[LDA on r2SCAN+rVV10 geometries] free-standing (-111) slab of monoclinic (P21/c) HfO2 with 8 cation layers, clean surface (remark: not checked against measurements): surface energy (mean of both faces) = 1.39 J/m2, energy relative to the bulk monoclinic (P21/c) phase = 236.9 meV per cation, magnitude of the difference between its faces' vacuum levels = 0.00 eV